Computed values

crystal; symmetry; case; theory; remark; result
MgCdI4; No. 166; indium substituting for cadmium (In_Cd), 1 in 4; HSE06+D3(BJ); -; calculated gap between filled and empty levels 0.000 eV
In3GaAs2Sb2; No. 25; -; PBEsol; -; calculated gap between filled and empty levels 0.000 eV
Cu2GaAlTe4; I-4; Ge substituting for Al, 1 in 4; r2SCAN; -; calculated gap between filled and empty levels 0.000 eV
stannite Cu2HgSnTe4; -; bismuth substituting for mercury (Bi_Hg), 1 in 4; WC; -; calculated gap between filled and empty levels 0.000 eV
GaB4P5; No. 44; neutral fluorine interstitial defect (F_i), 30-atom cell; PBEsol; -; calculated gap between filled and empty levels 0.000 eV
AgAlO2; P63/mmc; Pd substituting for Al, 1 in 8; HSE06; doubtful: the k-mesh, or the interpolation on it, may be too coarse; "calculated gap between filled and empty levels 0.000 eV; net spin moment of the cell 0.500 μB; largest spin moment on one atom 0.378 μB"
MgFe2P2O8; P1; neutral Mg interstitial, 26-atom cell; HSE06; -; "calculated gap between filled and empty levels 1.821 eV; net spin moment of the cell 14 μB; largest spin moment on one atom 3.300 μB"
GeSb4Se7; No. 164; iodine substituting for selenium (I_Se) (site 1 of 4), 1 in 21; PBEsol; -; calculated gap between filled and empty levels 0.000 eV
FrAuSe; No. 63; mercury substituting for gold (Hg_Au), 12.5% Hg; HSE06; -; "calculated gap between filled and empty levels 0.972 eV; net spin moment of the cell 1 μB; largest spin moment on one atom 0.214 μB"
epsilon-In2S3; -; germanium substituting for sulfur (Ge_S), 1 in 18; HISS; doubtful; calculated gap between filled and empty levels 0.372 eV
MnI4; No. 2; neutral iodine vacancy defect (Vac_I) (1-fold site), 30-atom cell; rVV10; -; calculated gap between filled and empty levels 0.080 eV
InGa3P3As; No. 6; neutral antisite phosphorus on the indium sublattice (P_In), 32-atom cell; HSE06; -; calculated gap between filled and empty levels 0.855 eV
Cu2CdGeSe3Te; No. 8; phosphorus substituting for tellurium (P_Te), 1 in 4; PBEsol; -; calculated gap between filled and empty levels 0.000 eV
InAl2As2Sb; No. 6; gallium substituting for indium (Ga_In) (next to 3 As and 1 Sb), 1 in 4; PBEsol; -; calculated gap between filled and empty levels 0.175 eV
B-Nb2O5; No. 15; yttrium substituting for niobium (Y_Nb), 1 in 8; DD-r2SCANH; -; "calculated gap between filled and empty levels 0.888 eV; net spin moment of the cell 2 μB; largest spin moment on one atom 0.716 μB"
HfTi2SiO8; Cmm2; neutral O vacancy (next to 1 Hf and 2 Ti), 48-atom cell; HISS; -; "calculated gap between filled and empty levels 2.568 eV; net spin moment of the cell 2 μB; largest spin moment on one atom 0.718 μB"
In5AlAs2Sb4; No. 6; -; PBEsol; -; calculated gap between filled and empty levels 0.000 eV
InAlO2; No. 166; neutral indium vacancy defect (Vac_In), 28-atom cell; r2SCAN; doubtful: the moment doesn't fit the electron count, so bands are partly filled on this k-mesh; calculated gap between filled and empty levels 0.000 eV
Al7P5Sb2; No. 8; ruthenium substituting for aluminum (Ru_Al) (site 1 of 7), 1 in 21; HSE06; -; calculated gap between filled and empty levels 0.000 eV
Sr2CoTaO6; No. 225; manganese substituting for cobalt (Mn_Co), 1 in 4; r2SCAN+rVV10; doubtful: the cells may be in different spin or electronic states, so their differences needn't come from the stated change; calculated gap between filled and empty levels 0.000 eV
In3Ga2AlAs6; No. 25; -; PBEsol; -; calculated gap between filled and empty levels 0.094 eV
Rb2PdF2Cl2; No. 25; -; HSE06; -; calculated gap between filled and empty levels 3.377 eV
Nb2CuAl3; R-3m; -; r2SCAN+SOC; -; calculated gap between filled and empty levels 0.000 eV
Mg3VO4; P2/c; neutral Li interstitial, 32-atom cell; PBEsol0; -; calculated gap between filled and empty levels 0.000 eV